Calculated properties

| formula | space group | case | functional | remark | result |
|---|---|---|---|---|---|
| hexafluorobutadiene adsorbed on 4H-SiC(0001), with one H on each top Si atom | - | non-dissociative adsorption, θ = 1.02 nm⁻² | ωB97M-V//r2SCAN+rVV10 | not checked against measurements | adsorbate binding energy E_b (more negative = stronger binding) -0.35 eV |
| breakdown of Al(CH3)F2 already adsorbed on platinum (111) into AlF2* and CH3* | - | - | RPBE//rev-vdW-DF2 | this method puts whole depositions too far uphill; a bond is so stretched that an adsorbate may be little more than its pieces | reaction energy E_rxn, non-interacting separate adsorbates -0.40 eV |
| single-layer ZrS2 stacked on polar single-layer CuGaP2Se6 | - | √3×√3-on-1×1 heterostructure, rotation angle θ = 30°, misfit strain in the polar layer, which is polarized toward the ZrS2 on its Cu-containing side | rev-vdW-DF2 with spin-orbit coupling | not checked against measurements | VBO (ZrS2 − polar layer) -0.891 eV; energy of the highest ZrS2 valence state with respect to the vacuum underneath the polar layer -6.678 eV; CB offset of ZrS2 measured from the polar layer's CB edge -0.640 eV; E_CB of ZrS2 on the vacuum scale (zero in the vacuum beneath the polar layer) -5.596 eV |
| θ-TaN(0001), with a full layer of NH in the places of the next N | - | reaction N-H* + InMe3 → N-InMe2* + CH4 (first ligand exchange), 0.89 nm² cell | transition-state theory on rev-vdW-DF2//r2SCAN+rVV10 | r2SCAN+rVV10 missed its lab check on barriers; a structure isn't fully relaxed; its electronic state is in doubt | log k (base 10, s⁻¹) referenced to the adsorbed state, T = 100 °C 1.6; log k (base 10, s⁻¹) referenced to the adsorbed state, T = 200 °C 3.9; log k (base 10, s⁻¹) referenced to the adsorbed state, T = 300 °C 5.5; log k (base 10, s⁻¹) referenced to the adsorbed state, T = 400 °C 6.6 |
| gaseous GaCl(NH3) | - | name: amminechlorogallium | G0W0@ωB97X-D3(BJ)//ωB97X-D3(BJ) | - | binding energy of the occupied level numbered 1 from the HOMO, degenerate sets counted once 8.7 eV |
| regular interfacial Si-N bond at polar 4H-SiC faces covered by nitrided SiO2 | - | 1.6 Å into the amorphous SiO2 from interface 1, the Si face, (0001), of 4H-SiC against nitrided SiO2, total charge 0, reaction: Si-N + H2 → Si-H + H-N | r2SCAN+rVV10 + transition-state theory with a kT/h prefactor | one path at one site in one model; may include a change elsewhere in the stack; not checked against measurements | common logarithm of the forward rate coefficient in s⁻¹, with zero-point correction, at 125 °C -16.1; common logarithm of the forward rate coefficient in s⁻¹, with zero-point correction, at 400 °C -4.0; zero-point-corrected log10 of the reverse reaction rate in s⁻¹ at 125 °C -1.8; zero-point-corrected log10 of the reverse reaction rate in s⁻¹ at 400 °C 4.5 |
| interstitial B at the coincidence interface of Pnma NiSi(010) with Ta-terminated WC-type TaN(0001) | - | areal solute density 1/1.42 nm⁻², commensurate 5:19 surface cells, θ = 7.4°, ε(TaN) = 3.5%, -3% | r2SCAN | not checked against measurements; an idealized interface, with no sites tried inside the TaN; the host has moments that may be an artifact; the conductor would break within itself first | interstitial-solute segregation energy to the TaN fracture surface from bulk NiSi (negative for favorable segregation) -2.24 eV |
| amorphous Ga-Zn-O with Ga:Zn = 5:1 | - | mean spectrum of 64 random O atoms, without defects, with a broadening of 1 eV, energy calibration based on the measured peak position of ZnO | r2SCAN with half a core hole | such values missed their lab check; a learned potential made the glass | oxygen K-edge photoabsorption onset (defined by σ reaching 0.25 Mb) 532.77 eV; centroid energy of the O K-edge absorption spectrum between 528 and 548 eV 539.31 eV; X-ray energy at which the O K-edge absorption has its only peak 535.6 eV |
| AlSb (F-43m) at a substitutional Cd doping level of 5.4×10²⁰ cm⁻³ (Al-site dopant fraction x = 3.12%) | - | neutral dopant repeated periodically, cell clamped at the dopant-free r2SCAN+rVV10 lattice, SO coupling ignored | HSE06 on r2SCAN geometries | not checked against measurements | E_F depth below E_V (undoped host in the RBA, same hole density p) 0.177 eV; rigid-band density of states at the Fermi level of the undoped host at the same hole concentration 4.6e+21 per eV per cm³ |
| α-Al2O3 | R-3c, no. 167 | pair made of a N substitutional on O and a Zn substitutional on Al, charge 0, spin 1, about C1 symmetry, nucleus: O with 3 Al at 1.83 to 1.93 Å and 1 Zn at 2.14 Å, 2.68 Å from the atom with the most spin | HSE06 | - | isotropic hyperfine interaction with the oxygen-17 nucleus -8.79 MHz; anisotropic part b of the ¹⁷O hyperfine interaction (A∥ = a_iso + 2b) -6.20 MHz; C_Q(¹⁷O) 2.15 MHz; EFG asymmetry (V_xx − V_yy)/V_zz 0.66; Voronoi atomic spin population ρ 0.070 electrons; PAW-sphere s spin population of the atom 0.003 electrons |
| rutile TiO2:B (3 B_Ti + 1 B_i per 16 f.u.) | - | space group P1, lowest-energy configuration sampled, fully relaxed at zero pressure, a ≤ b in the parent rutile frame | r2SCAN+rVV10 | not checked against measurements; the rutile cell can't hold a distortion that may lower it; undoped rutile TiO2 comes out much too soft; includes local shifts around the defects | polar displacement parallel to a averaged over titanium sites 0.069 Å; mean Ti polar displacement along the b axis 0.032 Å; average polar displacement of Ti along c 0.029 Å |
| non-crystalline silicon oxycarbide containing 9 atom % C but no H (simulation cell Si42C10O64) | - | reaction Si-C + HBr → Si-Br + H-C of one molecule with one Si-C bond, at one 1.88 Å Si–C bond selected for a low transition-state energy, attacked Si coordinated by 2 O and 2 C, leaving C by 4 Si at 87°, 109° and 139° to that bond | r2SCAN on r2SCAN+rVV10 geometries | the same calculation in r2SCAN+rVV10 missed its lab check on reaction energies; the glass is a bond-switching model | overall reaction energy from the free gas molecule and guest-free glass to the product (negative if downhill) 1.31 eV |
| substitutional Ru on the Si sublattice at the Σ9 (221)[1-10] symmetric tilt boundary in fluorite CoSi2 | - | boundary loaded with 2.36 solute atoms per nm² | r2SCAN + Landauer transport | this method missed its lab check on pure metals' clean boundaries; may not be converged | excess specific resistance relative to the clean boundary 0.82 fΩ m²; resistance-area product 2.80 fΩ m²; mean electron reflectivity 69.5 %; Landauer conductance per unit area 0.2478 ×10¹⁵ S/m² |
| gas-phase formation of GeH3NHC(CH3)3 and H2 from GeH4 and (CH3)3CNH2 by protonolysis | - | - | r2SCAN-D4//ωB97X-D3(BJ) | - | molar reaction enthalpy Δ_rH at T = 298 K 12.7 kJ mol⁻¹ |
| N vacancy close to the GaN(0001)/Al2SiO5 interface | - | 6.2-Å depth in GaN relative to interface 2, (000-1) (N-polar) GaN face adjoining Al2SiO5, bonded to 4 Ga atoms | HSE06 | one site in one model; this method missed its lab check; includes rebonding | ΔQ = (Σ m_i ΔR_i²)^½ between charge states +3 and +1 8.3 amu^½ Å |
| unsaturated Ga bond with As_2O back-bonds near the interface of Al2O3 on cation-terminated In0.5Ga0.5As(001) | - | 0.5 Å into the In0.5Ga0.5As from interface 1, the upper cation-terminated (001) face of In0.5Ga0.5As against Al2O3, total charge 0, reaction: among the atoms of Ga• + HCl, a step that breaks As-In, In-O, O-Al and Cl-H and forms In-O, In-Cl, Ga-H and Al-O | LC-ωPBE | one path at one site in one model; the reactants have a lower arrangement; not checked against measurements | initial-state energy relative to the isolated neutral dangling bond and gas-phase HCl 0.15 eV |